Calculated properties

isotropic Eliashberg theory in r²SCAN gives Tc2OsC (space group No. 187) a r2SCAN-based critical temperature within the isotropic Migdal–Eliashberg formalism of 0.5 K. isotropic Eliashberg theory in r²SCAN predicts that La6YTh (space group No. 225) has a r2SCAN-based critical temperature within the isotropic Migdal–Eliashberg formalism of 12.7 K. isotropic Eliashberg theory in r²SCAN predicts that rock-salt TiN (space group Fm-3m) has a r2SCAN-based critical temperature within the isotropic Migdal–Eliashberg formalism of 11.6 K. When it is measured, the superconducting temperature is 5.6 K (rock-salt (B1)). isotropic Eliashberg theory in r²SCAN gives Mg2AlB6 (space group P6/mmm) a r2SCAN-based critical temperature within the isotropic Migdal–Eliashberg formalism of 2.0 K. isotropic Eliashberg theory in r²SCAN gives La5AcIn2 (space group No. 139) a r2SCAN-based critical temperature within the isotropic Migdal–Eliashberg formalism of 13.8 K. isotropic Eliashberg theory in r²SCAN predicts that LiMg2Al2B10 (space group P6/mmm) has a r2SCAN-based critical temperature within the isotropic Migdal–Eliashberg formalism of 2.0 K. isotropic Eliashberg theory in r²SCAN gives La3PbN (space group Pm-3m) a r2SCAN-based critical temperature within the isotropic Migdal–Eliashberg formalism of 2.1 K. isotropic Eliashberg theory in r²SCAN gives TcH (space group No. 194) a r2SCAN-based critical temperature within the isotropic Migdal–Eliashberg formalism of 0.7 K. isotropic Eliashberg theory in r²SCAN gives Sr4NiPdCu2 (space group No. 6) a r2SCAN-based critical temperature within the isotropic Migdal–Eliashberg formalism of 0.0 K. isotropic Eliashberg theory in r²SCAN predicts that RhBe2 (space group No. 227) has a r2SCAN-based critical temperature within the isotropic Migdal–Eliashberg formalism of 0.3 K. Measurements on RhBe2 (phase not stated) find a superconducting temperature of 1.37 K. isotropic Eliashberg theory in r²SCAN predicts that ZrNiSb (space group No. 62) has a r2SCAN-based critical temperature within the isotropic Migdal–Eliashberg formalism of 0.0 K. isotropic Eliashberg theory in r²SCAN predicts that BaLa7Bi8 (space group No. 225) has a r2SCAN-based critical temperature within the isotropic Migdal–Eliashberg formalism of 0.0 K. isotropic Eliashberg theory in r²SCAN predicts that Ti4Tc (space group No. 87) has a r2SCAN-based critical temperature within the isotropic Migdal–Eliashberg formalism of 8.8 K. isotropic Eliashberg theory in r²SCAN gives Li3Al (space group No. 139) a r2SCAN-based critical temperature within the isotropic Migdal–Eliashberg formalism of 1.8 K. isotropic Eliashberg theory in r²SCAN gives YAlSi2 (space group No. 164) a r2SCAN-based critical temperature within the isotropic Migdal–Eliashberg formalism of 0.3 K. isotropic Eliashberg theory in r²SCAN gives Zr2TcIr (space group Fm-3m) a r2SCAN-based critical temperature within the isotropic Migdal–Eliashberg formalism of 0.0 K. isotropic Eliashberg theory in r²SCAN predicts that MoH2 (space group No. 225) has a r2SCAN-based critical temperature within the isotropic Migdal–Eliashberg formalism of 11.7 K. isotropic Eliashberg theory in r²SCAN gives perovskite CaPdH3 (space group No. 221) a r2SCAN-based critical temperature within the isotropic Migdal–Eliashberg formalism of 0.0 K. isotropic Eliashberg theory in r²SCAN predicts that Zr4Ni3AuPb4 (space group No. 215) has a r2SCAN-based critical temperature within the isotropic Migdal–Eliashberg formalism of 0.0 K. isotropic Eliashberg theory in r²SCAN gives PtAu2 (space group No. 139) a r2SCAN-based critical temperature within the isotropic Migdal–Eliashberg formalism of 0.0 K. isotropic Eliashberg theory in r²SCAN gives ordered Hf0.5Zr0.5Tc (space group No. 225) a r2SCAN-based critical temperature within the isotropic Migdal–Eliashberg formalism of 0.3 K. isotropic Eliashberg theory in r²SCAN predicts that InSb2O6 (space group No. 162) has a r2SCAN-based critical temperature within the isotropic Migdal–Eliashberg formalism of 24.6 K. isotropic Eliashberg theory in r²SCAN gives PtZnGe (space group No. 216) a r2SCAN-based critical temperature within the isotropic Migdal–Eliashberg formalism of 4.5 K. isotropic Eliashberg theory in r²SCAN gives ordered LiHg0.5Cd0.5 (space group No. 225) a r2SCAN-based critical temperature within the isotropic Migdal–Eliashberg formalism of 1.2 K. isotropic Eliashberg theory in r²SCAN predicts that Li2Ca3C4 (space group No. 139) has a r2SCAN-based critical temperature within the isotropic Migdal–Eliashberg formalism of 2.9 K. isotropic Eliashberg theory in r²SCAN gives Ba3SrSn3Si (space group No. 38) a r2SCAN-based critical temperature within the isotropic Migdal–Eliashberg formalism of 0.0 K. isotropic Eliashberg theory in r²SCAN gives SrMg2Ga2 (space group I4/mmm) a r2SCAN-based critical temperature within the isotropic Migdal–Eliashberg formalism of 0.0 K. isotropic Eliashberg theory in r²SCAN gives rock-salt ZrN (space group Fm-3m) a r2SCAN-based critical temperature within the isotropic Migdal–Eliashberg formalism of 13.6 K. Experiment gives it a superconducting temperature of 10 K.